monoclinic NbMoSe₂Te₂ (space group No. 8), two-dimensional crystal, 1L | r2SCAN+D3(BJ) (remark: doubtful) | work function: 5.04 eV
rhombohedral TaSSe (space group No. 160), two-dimensional crystal, 4-layer stack | DFT (LDA) (remark: doubtful) | work function: 6.01 eV
BaSr₈Ca₄, slab cut parallel to the (100) plane, about 7 Å thick, orientation given in the ordered crystal's axes, with lithium in place of the outermost calcium | HISS | work function: 2.57 eV
hexagonal Ti₂Co₃Ge (space group No. 194), (101̄0) surface plane, 4.2 Å thick film | DFT (PBEsol) | work function: 4.21 eV
orthorhombic VPd (space group No. 62), (100) surface plane, 4.6 Å thick film | DFT (PBEsol) | work function: 4.70 eV
TiV₂C₂, slab cut parallel to the (112̄0) plane, about 7 Å thick, orientation given in the ordered crystal's axes, with zirconium in place of the outermost titanium | DFT (r2SCAN) (remark: doubtful) | work function: 3.33 eV
tetragonal Au₂AgAl (space group No. 123), (110) surface plane, 8.7 Å thick film | SOGGA | work function: 4.65 eV
hexagonal Ca₅Pb₃ (space group No. 193), (101̄1) surface plane, 10.4 Å thick film | DFT (PBEsol) | work function: 2.90 eV